Relaxed structures from a DFT study of the reaction AlMe3 → AlMe2* + Me* (dissociative adsorption) on bare Ni(111)

They can include metastable forms and reference structures, such as a clean host or a free molecule. Learned potentials proposed many of the starting structures, and made any amorphous part.

A slab (AlC3H9Ni64, net moment 49.4 μB), relaxed in r2SCAN+rVV10 with the first 32 atoms held:
77
Lattice="9.8011 0 0 -4.9006 8.488 0 0 0 25" pbc="T T F"
Ni 0 1.415 6
Ni 2.45 1.415 6
Ni 4.901 1.415 6
Ni 7.351 1.415 6
Ni -1.225 3.537 6
Ni 1.225 3.537 6
Ni 3.675 3.537 6
Ni 6.126 3.537 6
Ni -2.45 5.659 6
Ni 0 5.659 6
Ni 2.45 5.659 6
Ni 4.901 5.659 6
Ni -3.675 7.781 6
Ni -1.225 7.781 6
Ni 1.225 7.781 6
Ni 3.675 7.781 6
Ni 1.225 0.707 8.001
Ni 3.675 0.707 8.001
Ni 6.126 0.707 8.001
Ni 8.576 0.707 8.001
Ni 0 2.829 8.001
Ni 2.45 2.829 8.001
Ni 4.901 2.829 8.001
Ni 7.351 2.829 8.001
Ni -1.225 4.951 8.001
Ni 1.225 4.951 8.001
Ni 3.675 4.951 8.001
Ni 6.126 4.951 8.001
Ni -2.45 7.073 8.001
Ni 0 7.073 8.001
Ni 2.45 7.073 8.001
Ni 4.901 7.073 8.001
Ni 2.448 0.018 10.015
Ni -1.214 2.125 9.966
Ni 1.243 2.134 10.041
Ni 3.661 2.115 10.016
Ni 6.134 2.119 9.989
Ni -2.433 4.237 9.992
Ni 0.017 4.228 9.991
Ni 2.453 4.237 9.998
Ni 4.901 4.239 9.992
Ni -3.67 6.372 9.988
Ni -1.21 6.356 9.995
Ni 1.237 6.357 9.99
Ni 3.667 6.358 10.023
Ni -4.893 8.485 9.967
Ni 0.003 8.485 9.979
Ni 2.46 8.484 9.987
Ni -0.024 1.395 11.916
Ni 3.729 3.532 11.948
Ni 4.936 1.41 11.956
Ni 7.36 1.41 11.973
Ni -1.23 3.519 11.966
Ni 6.144 3.535 11.976
Ni -2.448 5.656 11.974
Ni -0.029 5.667 11.958
Ni 2.471 5.659 12.035
Ni 4.93 5.657 11.977
Ni -3.684 7.765 11.968
Ni -1.206 7.761 11.952
Ni 1.234 7.8 11.955
Ni 3.684 7.781 11.975
Ni 1.243 3.58 12.096
Ni 2.472 1.395 12.169
C 1.621 4.688 13.754
H 2.277 5.626 13.781
H 3.564 0.798 13.934
Al 0.887 2.035 13.954
H 0.699 5.032 14.24
C 2.697 1.233 14.458
H 2.17 4.084 14.49
H 2.315 0.415 15.083
H 3.117 2.012 15.104
H -0.991 3.041 15.369
C -0.147 2.379 15.575
H -0.558 1.444 15.967
H 0.459 2.83 16.366

A slab (AlC3H9Ni64, net moment 49.4 μB), relaxed in r2SCAN+rVV10 with the first 32 atoms held:
77
Lattice="9.8011 0 0 -4.9006 8.488 0 0 0 25" pbc="T T F"
Ni 0 1.415 6
Ni 2.45 1.415 6
Ni 4.901 1.415 6
Ni 7.351 1.415 6
Ni -1.225 3.537 6
Ni 1.225 3.537 6
Ni 3.675 3.537 6
Ni 6.126 3.537 6
Ni -2.45 5.659 6
Ni 0 5.659 6
Ni 2.45 5.659 6
Ni 4.901 5.659 6
Ni -3.675 7.781 6
Ni -1.225 7.781 6
Ni 1.225 7.781 6
Ni 3.675 7.781 6
Ni 1.225 0.707 8.001
Ni 3.675 0.707 8.001
Ni 6.126 0.707 8.001
Ni 8.576 0.707 8.001
Ni 0 2.829 8.001
Ni 2.45 2.829 8.001
Ni 4.901 2.829 8.001
Ni 7.351 2.829 8.001
Ni -1.225 4.951 8.001
Ni 1.225 4.951 8.001
Ni 3.675 4.951 8.001
Ni 6.126 4.951 8.001
Ni -2.45 7.073 8.001
Ni 0 7.073 8.001
Ni 2.45 7.073 8.001
Ni 4.901 7.073 8.001
Ni 0.01 0 9.988
Ni 4.9 0.007 9.989
Ni -1.209 2.117 9.993
Ni 1.234 2.136 10.007
Ni 3.68 2.143 10.002
Ni 6.125 2.118 9.99
Ni -2.447 4.241 9.987
Ni 0.024 4.233 10.01
Ni 2.455 4.227 10.04
Ni 4.901 4.242 9.989
Ni -1.219 6.366 9.982
Ni 1.242 6.355 9.99
Ni 3.687 6.356 9.997
Ni 6.116 6.363 10.016
Ni -2.447 8.483 9.96
Ni 2.457 8.484 9.982
Ni 2.467 1.383 11.914
Ni 0.004 1.395 11.977
Ni 4.909 1.398 11.981
Ni 7.36 1.405 11.974
Ni -1.235 3.528 11.955
Ni 6.167 3.515 11.954
Ni -2.422 5.663 11.961
Ni -0.002 5.681 11.954
Ni 2.429 5.693 11.951
Ni 4.916 5.656 12.034
Ni -3.662 7.784 11.97
Ni -1.219 7.778 11.969
Ni 1.23 7.79 11.973
Ni 3.679 7.796 11.969
Ni 3.734 3.559 12.104
Ni 1.211 3.534 12.17
C 4.405 4.491 13.778
H 4.926 5.51 13.788
H 0.116 4.179 13.948
Al 2.56 2.491 13.954
H 5.13 3.862 14.307
C 0.933 3.634 14.443
H 3.583 4.713 14.471
H 0.428 2.873 15.052
H 1.402 4.369 15.107
H 4.354 1.413 15.431
C 3.337 1.778 15.597
H 2.746 0.93 15.958
H 3.364 2.525 16.395

A slab (AlC3H9Ni64, net moment 49.7 μB), relaxed in r2SCAN+rVV10 with the first 32 atoms held:
77
Lattice="9.8011 0 0 -4.9006 8.488 0 0 0 25" pbc="T T F"
Ni 0 1.415 6
Ni 2.45 1.415 6
Ni 4.901 1.415 6
Ni 7.351 1.415 6
Ni -1.225 3.537 6
Ni 1.225 3.537 6
Ni 3.675 3.537 6
Ni 6.126 3.537 6
Ni -2.45 5.659 6
Ni 0 5.659 6
Ni 2.45 5.659 6
Ni 4.901 5.659 6
Ni -3.675 7.781 6
Ni -1.225 7.781 6
Ni 1.225 7.781 6
Ni 3.675 7.781 6
Ni 1.225 0.707 8.001
Ni 3.675 0.707 8.001
Ni 6.126 0.707 8.001
Ni 8.576 0.707 8.001
Ni 0 2.829 8.001
Ni 2.45 2.829 8.001
Ni 4.901 2.829 8.001
Ni 7.351 2.829 8.001
Ni -1.225 4.951 8.001
Ni 1.225 4.951 8.001
Ni 3.675 4.951 8.001
Ni 6.126 4.951 8.001
Ni -2.45 7.073 8.001
Ni 0 7.073 8.001
Ni 2.45 7.073 8.001
Ni 4.901 7.073 8.001
Ni 0.008 0.005 9.988
Ni 2.454 0 9.964
Ni 4.901 0.005 9.988
Ni -1.215 2.119 9.99
Ni 1.233 2.14 10.011
Ni 3.675 2.14 10.011
Ni 6.123 2.119 9.989
Ni -2.446 4.242 9.985
Ni 0.022 4.233 10.005
Ni 4.888 4.235 10.005
Ni -1.215 6.364 9.991
Ni 1.234 6.357 9.986
Ni 3.676 6.358 9.986
Ni 6.125 6.365 9.992
Ni 2.454 8.486 9.982
Ni 2.455 4.225 10.056
Ni 2.454 1.389 11.92
Ni -0.003 1.398 11.973
Ni 4.912 1.398 11.971
Ni 7.355 1.406 11.971
Ni -1.246 3.531 11.952
Ni 6.159 3.53 11.95
Ni -2.444 5.663 11.967
Ni -0.007 5.681 11.953
Ni 2.456 5.701 11.952
Ni 4.919 5.683 11.957
Ni -3.667 7.784 11.969
Ni -1.225 7.784 11.969
Ni 1.228 7.79 11.972
Ni 3.681 7.792 11.972
Ni 1.19 3.552 12.169
Ni 3.725 3.552 12.167
Al 2.464 2.623 13.965
H 0.405 4.935 14.081
H 4.483 4.962 14.083
C 0.752 3.904 14.22
C 4.172 3.916 14.206
H -0.103 3.299 14.533
H 5.048 3.334 14.502
H 1.373 4.023 15.13
H 3.559 3.999 15.127
H 1.6 0.757 15.474
H 3.358 0.774 15.475
C 2.473 1.415 15.501
H 2.466 1.941 16.46

A slab (AlC3H9Ni64, net moment 49.6 μB), relaxed in r2SCAN+rVV10 with the first 32 atoms held:
77
Lattice="9.8011 0 0 -4.9006 8.488 0 0 0 25" pbc="T T F"
Ni 0 1.415 6
Ni 2.45 1.415 6
Ni 4.901 1.415 6
Ni 7.351 1.415 6
Ni -1.225 3.537 6
Ni 1.225 3.537 6
Ni 3.675 3.537 6
Ni 6.126 3.537 6
Ni -2.45 5.659 6
Ni 0 5.659 6
Ni 2.45 5.659 6
Ni 4.901 5.659 6
Ni -3.675 7.781 6
Ni -1.225 7.781 6
Ni 1.225 7.781 6
Ni 3.675 7.781 6
Ni 1.225 0.707 8.001
Ni 3.675 0.707 8.001
Ni 6.126 0.707 8.001
Ni 8.576 0.707 8.001
Ni 0 2.829 8.001
Ni 2.45 2.829 8.001
Ni 4.901 2.829 8.001
Ni 7.351 2.829 8.001
Ni -1.225 4.951 8.001
Ni 1.225 4.951 8.001
Ni 3.675 4.951 8.001
Ni 6.126 4.951 8.001
Ni -2.45 7.073 8.001
Ni 0 7.073 8.001
Ni 2.45 7.073 8.001
Ni 4.901 7.073 8.001
Ni 0.006 0.022 10.004
Ni 2.451 0.016 10.008
Ni -1.217 2.119 9.99
Ni 1.23 2.107 10.038
Ni 3.663 2.112 10.011
Ni 6.131 2.119 9.987
Ni -2.43 4.24 10.017
Ni -0.002 4.233 9.996
Ni 2.443 4.233 9.991
Ni 4.905 4.246 9.983
Ni -3.669 6.362 9.961
Ni -1.225 6.366 9.989
Ni 1.229 6.361 9.983
Ni 3.686 6.373 9.989
Ni -0.005 8.483 9.993
Ni 2.461 8.484 9.99
Ni -3.677 7.751 11.915
Ni 4.924 1.406 11.953
Ni 7.322 1.39 11.952
Ni -1.227 3.532 12.032
Ni 6.111 3.538 11.961
Ni 1.262 3.575 11.952
Ni 3.692 3.562 11.956
Ni -2.452 5.661 11.969
Ni 0.01 5.676 11.969
Ni 2.461 5.67 11.973
Ni 4.909 5.657 11.968
Ni -1.216 7.763 11.974
Ni 1.228 7.771 11.975
Ni 3.68 7.766 11.98
Ni -0.04 1.44 12.103
Ni 2.479 1.415 12.165
C -0.678 2.391 13.783
H -1.227 3.396 13.787
H 3.582 2.069 13.944
Al 1.129 0.389 13.954
H 8.419 1.755 14.332
C 2.775 1.508 14.438
H 0.149 2.645 14.46
H 3.289 0.739 15.027
H 2.31 2.228 15.122
H 4.263 7.742 15.42
C -4.544 8.16 15.597
H -3.917 7.351 15.984
H 0.276 0.43 16.381

A slab (AlC3H9Ni64, net moment 49.2 μB), relaxed in r2SCAN+rVV10 with the first 32 atoms held:
77
Lattice="9.8011 0 0 -4.9006 8.488 0 0 0 25" pbc="T T F"
Ni 0 1.415 6
Ni 2.45 1.415 6
Ni 4.901 1.415 6
Ni 7.351 1.415 6
Ni -1.225 3.537 6
Ni 1.225 3.537 6
Ni 3.675 3.537 6
Ni 6.126 3.537 6
Ni -2.45 5.659 6
Ni 0 5.659 6
Ni 2.45 5.659 6
Ni 4.901 5.659 6
Ni -3.675 7.781 6
Ni -1.225 7.781 6
Ni 1.225 7.781 6
Ni 3.675 7.781 6
Ni 1.225 0.707 8.001
Ni 3.675 0.707 8.001
Ni 6.126 0.707 8.001
Ni 8.576 0.707 8.001
Ni 0 2.829 8.001
Ni 2.45 2.829 8.001
Ni 4.901 2.829 8.001
Ni 7.351 2.829 8.001
Ni -1.225 4.951 8.001
Ni 1.225 4.951 8.001
Ni 3.675 4.951 8.001
Ni 6.126 4.951 8.001
Ni -2.45 7.073 8.001
Ni 0 7.073 8.001
Ni 2.45 7.073 8.001
Ni 4.901 7.073 8.001
Ni 0.007 0.013 10.006
Ni 2.448 0.001 9.966
Ni -1.202 2.114 10.017
Ni 1.216 2.131 10.048
Ni 3.674 2.121 9.969
Ni 6.129 2.118 9.994
Ni -2.443 4.244 9.988
Ni 0.011 4.239 9.995
Ni 2.449 4.239 9.993
Ni 4.898 4.243 9.993
Ni -3.673 6.362 9.962
Ni -1.208 6.362 10.028
Ni 1.228 6.36 9.992
Ni 3.667 6.358 10.018
Ni -0.005 8.481 9.992
Ni 2.462 8.482 9.99
Ni 2.483 1.41 11.945
Ni -1.257 3.538 11.945
Ni -3.663 7.746 11.93
Ni 4.904 1.416 11.977
Ni 7.335 1.409 11.962
Ni 1.242 3.541 12.034
Ni 3.712 3.516 11.954
Ni 6.129 3.535 11.979
Ni -2.459 5.653 11.973
Ni -0.005 5.668 12.027
Ni 2.465 5.665 12.026
Ni 4.914 5.654 11.969
Ni -1.233 7.788 11.99
Ni 1.223 7.815 11.958
Ni 3.676 7.769 11.973
Ni 0.001 1.409 12.192
C 1.232 4.978 13.585
Al 1.494 0.494 13.925
H -1.086 2.019 14.004
H 1.243 3.964 14.028
H 0.343 5.491 14.007
H 2.115 5.503 14.004
C -0.247 1.467 14.452
H 9.092 0.655 15.025
H 0.216 2.173 15.154
H -1.628 7.873 15.397
C 2.4 0.013 15.588
H 2.744 0.911 16.111
H -3.169 7.962 16.267

A slab (AlC3H9Ni64, net moment 49.1 μB), relaxed in r2SCAN+rVV10 with the first 32 atoms held:
77
Lattice="9.8011 0 0 -4.9006 8.488 0 0 0 25" pbc="T T F"
Ni 0 1.415 6
Ni 2.45 1.415 6
Ni 4.901 1.415 6
Ni 7.351 1.415 6
Ni -1.225 3.537 6
Ni 1.225 3.537 6
Ni 3.675 3.537 6
Ni 6.126 3.537 6
Ni -2.45 5.659 6
Ni 0 5.659 6
Ni 2.45 5.659 6
Ni 4.901 5.659 6
Ni -3.675 7.781 6
Ni -1.225 7.781 6
Ni 1.225 7.781 6
Ni 3.675 7.781 6
Ni 1.225 0.707 8.001
Ni 3.675 0.707 8.001
Ni 6.126 0.707 8.001
Ni 8.576 0.707 8.001
Ni 0 2.829 8.001
Ni 2.45 2.829 8.001
Ni 4.901 2.829 8.001
Ni 7.351 2.829 8.001
Ni -1.225 4.951 8.001
Ni 1.225 4.951 8.001
Ni 3.675 4.951 8.001
Ni 6.126 4.951 8.001
Ni -2.45 7.073 8.001
Ni 0 7.073 8.001
Ni 2.45 7.073 8.001
Ni 4.901 7.073 8.001
Ni 2.453 0.004 9.996
Ni 4.901 0.017 10.017
Ni 7.355 0.004 9.989
Ni -1.21 2.111 10.017
Ni 1.235 2.116 9.991
Ni 3.677 2.102 10.047
Ni 6.115 2.113 10.005
Ni -2.444 4.241 9.962
Ni 0.006 4.234 9.993
Ni 2.456 4.234 9.969
Ni 4.904 4.234 9.967
Ni -3.676 6.375 10.028
Ni -1.224 6.365 9.989
Ni 1.232 6.363 9.994
Ni 3.688 6.356 9.992
Ni -4.892 8.485 9.991
Ni 3.671 3.555 11.946
Ni 6.155 3.553 11.929
Ni -1.205 7.74 11.946
Ni -0.005 1.412 12.022
Ni 2.444 1.416 12.033
Ni 7.367 1.408 11.969
Ni -1.223 3.539 11.969
Ni 1.231 3.568 11.955
Ni -2.436 5.642 11.975
Ni 2.454 5.649 11.977
Ni 4.905 5.637 11.99
Ni 0.006 5.651 11.979
Ni 3.654 7.749 11.958
Ni -3.675 7.759 12.031
Ni 1.245 7.757 11.96
Ni 4.911 1.407 12.193
C 1.205 0.688 13.585
Al 4.955 3.153 13.921
H 4.928 0.136 13.995
H 0.305 1.19 13.999
H 2.073 1.209 14.032
H -3.696 8.151 14.01
C 4.984 1.145 14.427
H 5.916 1.162 15.004
H 4.139 1.202 15.125
H 4.927 5.222 15.428
C 4.945 4.145 15.604
H 4.068 3.889 16.208
H 5.833 3.914 16.2

A slab (AlC3H9Ni64, net moment 49.2 μB), relaxed in r2SCAN+rVV10 with the first 32 atoms held:
77
Lattice="9.8011 0 0 -4.9006 8.488 0 0 0 25" pbc="T T F"
Ni 0 1.415 6
Ni 2.45 1.415 6
Ni 4.901 1.415 6
Ni 7.351 1.415 6
Ni -1.225 3.537 6
Ni 1.225 3.537 6
Ni 3.675 3.537 6
Ni 6.126 3.537 6
Ni -2.45 5.659 6
Ni 0 5.659 6
Ni 2.45 5.659 6
Ni 4.901 5.659 6
Ni -3.675 7.781 6
Ni -1.225 7.781 6
Ni 1.225 7.781 6
Ni 3.675 7.781 6
Ni 1.225 0.707 8.001
Ni 3.675 0.707 8.001
Ni 6.126 0.707 8.001
Ni 8.576 0.707 8.001
Ni 0 2.829 8.001
Ni 2.45 2.829 8.001
Ni 4.901 2.829 8.001
Ni 7.351 2.829 8.001
Ni -1.225 4.951 8.001
Ni 1.225 4.951 8.001
Ni 3.675 4.951 8.001
Ni 6.126 4.951 8.001
Ni -2.45 7.073 8.001
Ni 0 7.073 8.001
Ni 2.45 7.073 8.001
Ni 4.901 7.073 8.001
Ni 2.454 0.004 9.996
Ni 4.901 0.018 10.017
Ni 7.355 0.005 9.99
Ni -1.209 2.111 10.017
Ni 1.236 2.116 9.991
Ni 3.677 2.103 10.047
Ni 6.115 2.114 10.004
Ni -2.443 4.242 9.961
Ni 0.006 4.234 9.993
Ni 2.456 4.235 9.97
Ni 4.904 4.235 9.966
Ni -3.675 6.375 10.028
Ni -1.224 6.366 9.989
Ni 1.232 6.364 9.994
Ni 3.688 6.357 9.992
Ni -4.891 8.485 9.992
Ni 3.671 3.556 11.946
Ni 6.156 3.555 11.926
Ni -1.203 7.742 11.946
Ni -0.005 1.413 12.022
Ni 2.445 1.417 12.032
Ni 7.367 1.41 11.97
Ni -1.222 3.54 11.969
Ni 1.231 3.568 11.954
Ni -2.434 5.645 11.974
Ni 4.905 5.64 11.992
Ni 0.006 5.651 11.979
Ni 2.454 5.651 11.977
Ni -3.674 7.76 12.031
Ni 1.244 7.759 11.962
Ni 3.654 7.751 11.958
Ni 4.911 1.411 12.19
C 1.208 0.69 13.584
Al 4.963 3.168 13.922
H 4.93 0.162 14.005
H 0.31 1.192 14
H 2.077 1.211 14.029
H -3.693 8.153 14.01
C 4.985 1.169 14.443
H 5.917 1.181 15.02
H 4.138 1.223 15.14
H 5.009 5.257 15.398
C 4.938 4.184 15.59
H 4.009 4.005 16.14
H 5.768 3.901 16.245

A slab (AlC3H9Ni64, net moment 49.1 μB), relaxed in r2SCAN+rVV10 with the first 32 atoms held:
77
Lattice="9.8011 0 0 -4.9006 8.488 0 0 0 25" pbc="T T F"
Ni 0 1.415 6
Ni 2.45 1.415 6
Ni 4.901 1.415 6
Ni 7.351 1.415 6
Ni -1.225 3.537 6
Ni 1.225 3.537 6
Ni 3.675 3.537 6
Ni 6.126 3.537 6
Ni -2.45 5.659 6
Ni 0 5.659 6
Ni 2.45 5.659 6
Ni 4.901 5.659 6
Ni -3.675 7.781 6
Ni -1.225 7.781 6
Ni 1.225 7.781 6
Ni 3.675 7.781 6
Ni 1.225 0.707 8.001
Ni 3.675 0.707 8.001
Ni 6.126 0.707 8.001
Ni 8.576 0.707 8.001
Ni 0 2.829 8.001
Ni 2.45 2.829 8.001
Ni 4.901 2.829 8.001
Ni 7.351 2.829 8.001
Ni -1.225 4.951 8.001
Ni 1.225 4.951 8.001
Ni 3.675 4.951 8.001
Ni 6.126 4.951 8.001
Ni -2.45 7.073 8.001
Ni 0 7.073 8.001
Ni 2.45 7.073 8.001
Ni 4.901 7.073 8.001
Ni 0.009 0.002 9.971
Ni 2.455 0.004 9.992
Ni 4.901 0.001 9.993
Ni 7.356 0.005 9.992
Ni -1.216 2.121 9.966
Ni 1.243 2.126 10.049
Ni 3.674 2.115 9.994
Ni 6.121 2.108 10.028
Ni -2.448 4.243 9.963
Ni 0.016 4.23 10.004
Ni 2.439 4.227 10.017
Ni 4.904 4.238 9.988
Ni -3.666 6.369 9.993
Ni -1.22 6.377 10.018
Ni 1.223 6.358 9.99
Ni 3.679 6.365 9.995
Ni -0.01 1.389 11.948
Ni -1.249 3.541 11.927
Ni 3.706 3.564 11.944
Ni 2.456 1.396 12.03
Ni 4.922 1.414 12.03
Ni 7.369 1.415 11.99
Ni 6.136 3.545 11.974
Ni -2.45 5.646 11.97
Ni 0 5.663 11.971
Ni 2.466 5.676 11.961
Ni 4.91 5.657 11.979
Ni -3.701 7.758 11.956
Ni -1.217 7.763 12.025
Ni 1.265 7.764 11.957
Ni 3.685 7.777 11.977
Ni 1.233 3.54 12.195
C 3.707 0.688 13.583
Al -0.292 2.714 13.915
H 2.821 1.181 14.026
H 4.595 1.203 14.007
H 2.366 4.187 14.014
H -1.18 8.148 14.001
C 1.446 3.741 14.413
H 0.96 4.541 14.983
H 1.788 2.97 15.117
H 7.754 1.662 15.45
C -1.137 2.243 15.612
H -0.466 1.652 16.242
H -1.406 3.144 16.172
